Simulation summary

Compound, Space group, System, Theory, Remark, γ_surf [J/m2]
tetragonal Ga2Au2Ba(100), "I4/mmm, No. 139", 4.5 Å thick layer, PET-OMat-S (machine-learned potential), -, 0.64
monoclinic ordered In0.5Al0.5P0.25Sb0.75(010), "Cm, No. 8", 4.4 Å thick layer, DFT-LDA, doubtful: it includes the strain energy of another functional's geometry, 0.54
Cs3Cl2Br, P-3m1, "(10-10) surface, 12.8 Å film", HSE, -, 0.27
orthorhombic NiVSi(010), "Pnma, No. 62", 5.3 Å thick layer, MACE-MPA-0 (machine-learned potential), -, 2.47
NbNiSi, Pnma, "(001) surface, 7.0 Å film", vdW-DF-cx, doubtful: it includes the strain energy of another functional's geometry, 3.19
monoclinic La2NSeF(110), "C2/m, No. 12", 11.4 Å thick layer, DFT-LDA, doubtful: it includes the strain energy of another functional's geometry, 1.01
monoclinic Cu7Pt3(010), "C2/m, No. 12", 3.7 Å thick layer, HSE, doubtful: it includes the strain energy of another functional's geometry, 1.59
hexagonal Cd2Th(11-20), "P6/mmm, No. 191", 10.0 Å thick layer, r²SCAN, -, 1.00
tetragonal BiCuBa(100), "I4_1md, No. 109", 9.4 Å thick layer, r²SCAN, -, 0.72
tetragonal Au2LaCa2(100), "P4/mbm, No. 127", 11.8 Å thick layer, PET-OMat-S (machine-learned potential), -, 0.69
monoclinic CaSr6Ba2(100), "C2/m, No. 12", 12.6 Å thick layer, r²SCAN, -, 0.43
tetragonal TaZr2Ge2(100), "P4/mbm, No. 127", 10.4 Å thick layer, MS-PBEl, doubtful: it includes the strain energy of another functional's geometry, 2.40
ScNi3Ga2, P63/mmc, "(10-10) surface, 3.5 Å film", SCAN+rVV10, doubtful: it includes the strain energy of another functional's geometry, 2.13
monoclinic NiWO4 (nickel tungstate), "P2_1/c, No. 14", "(001) surface, 7.5 Å thick layer", PBEsol+U, doubtful: it includes the strain energy of another functional's geometry, 1.24
SrIrCuZn, R3m, "(11-20) surface, 4.3 Å film", r²SCAN+SOC, -, 1.12
hexagonal AuSrAs(11-20), "P-6m2, No. 187", 8.9 Å thick layer, GGA-PBEsol, -, 0.86
orthorhombic SnPdZr(100), "Pnma, No. 62", 13.0 Å thick layer, MACE-MPA-0 (machine-learned potential), doubtful, 1.41
tetragonal ZrScSi(100), "P4/nmm, No. 129", 12.0 Å thick layer, WC, doubtful: it includes the strain energy of another functional's geometry, 1.76
TiNbGe2Si2, C2, "(100) surface, 6.4 Å film", GGA-PBEsol, -, 1.95
Sr2GdO4, Pbam, "(100) surface, 9.2 Å film", GGA-PBEsol, -, 1.24
orthorhombic ordered InSe0.5S0.5(110), "Pmn2_1, No. 31", 3.8 Å thick layer, PBEsol+D3(BJ), doubtful: it includes the strain energy of another functional's geometry, 0.48
tetragonal PbSe2 (lead diselenide), "I4/mcm, No. 140", "(100) surface, 6.4 Å thick layer", HISS+SOC, doubtful: it includes the strain energy of another functional's geometry, 0.32
tetragonal ordered InAs0.5Sb0.5(110), "I-42d, No. 122", 6.7 Å thick layer, DFT-LDA, doubtful: it includes the strain energy of another functional's geometry, 0.60
orthorhombic ordered CsCuS0.5Se0.5(010), "Amm2, No. 38", 10.7 Å thick layer, HSE12s, doubtful: it includes the strain energy of another functional's geometry, 0.22